DFT results

[DFT-HSE06] interstitial H in amorphous InGaZnO4, 168-atom sample no. 7, Fermi level at the conduction band minimum, against ½H2 (remark: a learned potential made the glass; not checked against measurements): formation energy at the most stable site in charge state +1 = -1.03 eV, formation energy of the charge -1 defect at its most stable site, with only hydrides counted in the -1 state = 0.67 eV